{"compound": "single silver adatom on platinum (111) subjected to 3% in-plane biaxial compression", "method": "transition-state theory on PBEsol with r²SCAN+rVV10's prefactor", "remark": "not checked against measurements; only a scale, as the barrier is under 3 kT", "adatom hop rate per path along the easy diffusion direction at 250 °C [s⁻¹]": 1.5e+11, "adatom hop rate per path along the easy diffusion direction at 400 °C [s⁻¹]": 2.4e+11}
{"compound": "gas-phase ion-pair formation e⁻ + YCl2(NEtMe) → YCl(NEtMe)⁺ (rearranged) + Cl⁻ + e⁻", "method": "CCSD(T)//ωB97X-D3(BJ)", "remark": "not checked against measurements", "thermochemical threshold Eth(0 K) [eV]": 7.43}